Computed values

| Compound | System | Functional | Remark | Dissociation energy (T = 0 K) [eV] |
|---|---|---|---|---|
| the gas-phase dissociation C2H5Cl⁺ → CH2ClCH2⁺ (rearranged) + H | parent molecule: chloroethane | ωB97M-V//ωB97X-D3(BJ) | not checked against measurements | 1.04 |
| gas-phase dissociation Ru(acac)2(CO)2⁺ → Ru(acac)2(CO)⁺ + CO | acac: acetylacetonato | ωB97M-V//ωB97X-D3(BJ) | not checked against measurements | 1.18 |
| gas-phase dissociation WCl5(NHMe2)⁻ → WCl4(NHMe2)⁻ + Cl | - | ωB97M-V//ωB97X-D3(BJ) | not checked against measurements; far from the other functionals | 3.81 |
| gas-phase dissociation ZnH(SiMe3)⁻ → ZnH + SiMe3⁻ | - | ωB97M-V//ωB97X-D3(BJ) | not checked against measurements; the ion is at best metastable | 1.84 |
| gas-phase fragmentation of the Mo(CO)2(NH3)⁻ anion to Mo(CO)2⁻ and neutral NH3 | - | ωB97M-V//ωB97X-D3(BJ) | not checked against measurements | 0.68 |
| gas-phase dissociation GeH2(NMe2)2⁺ → GeH(NMe2)2 + H⁺ | - | ωB97M-V//ωB97X-D3(BJ) | not checked against measurements | 9.43 |
| anion dissociation (MoH(CO)5⁻ → Mo(CO)5 + H⁻, gas phase) | - | ωB97M-V//ωB97X-D3(BJ) | not checked against measurements | 3.87 |
| gas-phase dissociation La(iPr-fmd)⁺ (rearranged) → La⁺ + iPr-fmd | iPr-fmd: N,N'-diisopropylformamidinato | ωB97M-V//ωB97X-D3(BJ) | not checked against measurements; an atom's spin-orbit lowering may be too small | 5.40 |
| the gas-phase dissociation TiCl(NH2)⁺ → Ti(NH2) + Cl⁺ | - | ωB97M-V//ωB97X-D3(BJ) | not checked against measurements | 10.90 |
| gas-phase reaction IrHCl⁻ → IrCl⁻ + H | - | ωB97M-V//ωB97X-D3(BJ) | not checked against measurements; a ground state's spin is unsure | 3.80 |
| gas-phase dissociation TiMeCl⁻ → TiMe⁻ + Cl | - | ωB97M-V//ωB97X-D3(BJ) | not checked against measurements; a ground state's spin is unsure | 5.20 |
| gas-phase dissociation MoCp2Br⁺ → MoCp2 + Br⁺ | - | ωB97M-V//ωB97X-D3(BJ) | not checked against measurements; a ground state's spin is unsure | 8.26 |
| anion dissociation (C6F6⁻ → C6F5 + F⁻, gas phase) | parent molecule: hexafluorobenzene | ωB97M-V//ωB97X-D3(BJ) | not checked against measurements | 2.40 |
| anion fragmentation (B(SH)2⁻ → B(SH) + SH⁻, gas phase) | - | ωB97M-V//ωB97X-D3(BJ) | not checked against measurements | 2.23 |
| formation of NiBr⁺ by gas-phase elimination of atomic Br from the rearranged molecular ion NiBr2⁺ | - | ωB97M-V//ωB97X-D3(BJ) | not checked against measurements; a ground state's spin is unsure; spin-contaminated | 1.46 |
| S loss from SnS2⁺ to give SnS⁺ in the gas phase | - | ωB97M-V//ωB97X-D3(BJ) | not checked against measurements | 1.79 |
| gas-phase dissociation SiCl3(NEtMe)⁻ → SiCl2(NEtMe) + Cl⁻ | - | ωB97M-V//ωB97X-D3(BJ) | not checked against measurements | 1.41 |
| gas-phase dissociation Si2Br6⁺ → SiBr3⁺ + SiBr3 | parent molecule: hexabromodisilane | ωB97M-V//ωB97X-D3(BJ) | not checked against measurements | 1.34 |
| the gas-phase dissociation iPr-amd⁺ (rearranged) → (CH3)2CHNC(CH3)N + iPr⁺ | parent molecule: the neutral radical of the N,N'-diisopropylacetamidinato ligand | ωB97M-V//ωB97X-D3(BJ) | not checked against measurements | 4.87 |
| O loss from SO2F2⁺ to give SOF2⁺ in the gas phase | - | ωB97M-V//ωB97X-D3(BJ) | not checked against measurements | 3.40 |
| formation of FeI(CO)2⁺ by gas-phase elimination of atomic I from the rearranged molecular ion FeI2(CO)2⁺ | - | ωB97M-V//ωB97X-D3(BJ) | not checked against measurements; spin-contaminated | 1.15 |
| gas-phase dissociation Mo(allyl)3⁻ → Mo(allyl)2 + allyl⁻ | - | ωB97M-V//ωB97X-D3(BJ) | not checked against measurements; a ground state's spin is unsure | 3.48 |
| the gas-phase dissociation MgF(OH)⁻ → MgF + OH⁻ | - | ωB97M-V//ωB97X-D3(BJ) | not checked against measurements | 3.34 |
| gas-phase dissociation SiHMe2⁻ → SiMe2⁻ + H | - | ωB97M-V//ωB97X-D3(BJ) | not checked against measurements | 3.35 |